{"formula": "Si", "sg": "Fd-3m", "case": "ordered alloy with beryllium at a site fraction x = 1/16 on the silicon sublattice, neutral Si15Be cell of symmetry F-43m, in tension along [111], other stresses relaxed", "xc": "r2SCAN", "volumetric strain at a tensile strain of 15% [%]": 9.0, "volumetric strain at a tensile strain of 17.5% [%]": 11.0, "volumetric strain at a tensile strain of 20% [%]": 13.1, "volumetric strain at a tensile strain of 22.5% [%]": 15.0, "volumetric strain at a tensile strain of 25% [%]": 17.2}